First-principles data

revPBE run on PdCo5 (space group P-6m2, hexagonal) (remark: doubtful: it includes the strain energy of another functional's geometry) finished: E_f = 0.1 eV per atom
PBE run on Mg14ZnAl (space group Amm2, orthorhombic) finished: E_f = 0.0 eV per atom
PBE run on TaSiGe2 (space group P3m1) (remark: doubtful: it includes the strain energy of another functional's geometry) finished: E_f = 0.6 eV per atom
r2SCAN run on rock-salt GeSe finished: E_f = -0.1 eV per atom; vs expt.: GeSe (Pnma): formation enthalpy -50.3 kJ/mol (298.15 K, fluorine combustion calorimetry)